{"compound": "InGaZnO4 in a low-density amorphous state at 5.24 g/cm³", "system": "O atom (bonded to 1 In, 1 Ga and 1 Zn at 1.83 to 2.16 Å), defect-free, quenched sample 6", "method": "r2SCAN with semicore states", "remark": "such values missed their lab check; a learned potential made the glass", "¹⁷O quadrupole coupling C_Q (eQV_zz/h) [MHz]": 5.04}
{"compound": "hydrogen-doped R3m InGaZnO4 with a dopant concentration of 3.1×10²¹ cm⁻³ (6.25% of the oxygen sites)", "system": "crystal with Ga and Zn in separate layers, periodic array of neutral dopants, site beside 1 Ga and 3 Zn, at the undoped r2SCAN lattice, no spin-orbit coupling", "method": "LAK on r2SCAN geometries", "remark": "not checked against measurements", "Fermi energy referenced to the CBM (RBA, dopant-free host, same electron density) [eV]": 1.952, "electronic density of states at EF from the undoped band structure, rigidly filled with the same number of conduction electrons [per eV per cm³]": 3.4e+21}
{"compound": "the reaction HiPr-amd* → iPr-amd* + H* on Al-terminated θ-CuAl2(001)", "system": "HiPr-amd: N,N'-diisopropylacetamidine, iPr-amd: N,N'-diisopropylacetamidinate", "method": "rev-vdW-DF2", "remark": "not checked against measurements", "reaction energy at infinite separation of the adsorbed species [eV]": -0.16}
{"compound": "Mo(PF2)(PF3)* dissociation into Mo(PF3)* and PF2* on Mo(110)", "method": "harmonic transition-state theory on r2SCAN+rVV10//rev-vdW-DF2", "remark": "the same calculation in rev-vdW-DF2 missed its lab check on barriers", "log₁₀ of the forward rate constant kf (s⁻¹) at 200 °C": 9.5, "log₁₀ of the forward rate constant kf (s⁻¹) at 300 °C": 10.1, "log₁₀ of the forward rate constant kf (s⁻¹) at 400 °C": 10.6, "log10 of the site-normalized backward rate constant in s⁻¹ at unit coverages, 300 °C": 10.7}
{"compound": "S-decorated O vacancy near the interface of amorphous HfO2 on amorphous InGaZn4O7", "system": "0.6 Å into the amorphous InGaZn4O7 from interface 1", "method": "HSE06", "remark": "one site in one model", "net spin magnetic moment in charge state +3 [μ_B]": 1, "nearest-neighbor distance of the S atom, to O, charge state +3 [angstrom]": 1.575, "intrinsic atomic orbital (IAO) partial charge of S in charge state +3 [e]": 0.54, "highest Hirshfeld atomic spin density, on S, q = +3 [μ_B]": 0.63}
{"compound": "gaseous [NbMe5]2", "method": "PBE0-D3(BJ)", "permanent dipole moment [D]": 0.01, "HOMO energy, E_HOMO [eV]": -7.07, "computed HOMO-LUMO energy gap [eV]": 5.30, "ZPVE [kJ/mol]": 920.4, "standard molar entropy S°_m(298 K) [J/(mol K)]": 745, "strongest IR band position (harmonic) [1/cm]": 3098}
{"compound": "amorphous In-Ga-Zn oxide (In:Ga:Zn = 1:3:2)", "system": "O atom (of a hydroxyl; neighbours Zn at 1.98 Å (which has 4 O), Ga at 2.08 Å (5 O), In at 2.21 Å (5 O); H at 1.016 Å; 1.02 Å from the defect) at interstitial H (charge -1; as a hydroxyl; nearest metals Zn at 2.2 Å, Ga at 2.5 Å, Ga at 2.7 Å, In at 2.8 Å and Ga at 3.0 Å)", "method": "r2SCAN", "remark": "not checked against measurements; a learned potential made the glass; it may ionize in a larger cell; metals trap two of the electrons, and in HSE06 such forms are almost never as stable as charge +1; includes a lasting rearrangement of the glass; without the cell's charged background, about 0.2 eV higher per unit of positive charge; with the core hole its sign may differ", "initial-state contribution to the O 1s binding energy shift from the average over O atoms in the defect-free film [eV]": 0.21, "ΔEB(O 1s, initial state) with respect to the same site in the defect-free cell [eV]": 0.95}
{"compound": "O-doped (10-12)[1-210] symmetric tilt grain boundary in hcp Ru", "system": "1.46 solute atoms per nm²", "method": "RPBE", "remark": "the same calculation in r2SCAN missed its lab check", "most negative segregation energy among the sites, from the most stable site in bulk Ru (negative = attractive) [eV]": -1.19}